{"formula": "KICl2 (potassium dichloroiodate)", "sg": "P6_3/mmc", "xc": "SCAN+rVV10", "computed largest Eg near the Fermi energy [eV]": 2.239, "computed energy separation between the highest filled and lowest empty states [eV]": 2.239}
{"formula": "Ag3VSe4", "sg": "P-43m", "xc": "DD-PBE0", "computed largest Eg near the Fermi energy [eV]": 1.684, "computed energy separation between the highest filled and lowest empty states [eV]": 1.684}